Computed values

According to HSE06 on r2SCAN geometries, an In atom (bonded to 4 O; 3.58 Å from the defect) at interstitial H (charge -1; as H on metal; nearest metals Zn at 1.7 Å, In at 1.9 Å, In at 3.4 Å, Zn at 3.5 Å and Ga at 3.5 Å) in amorphous InGaZnO4 of low density (4.75 g/cm³) (remark: such values missed their lab check, which had only other elements; a learned potential made the glass; usually not the lowest form at this charge; includes a lasting rearrangement of the glass) has a nuclear quadrupole interaction constant C_Q(¹¹⁵In) of -322 MHz.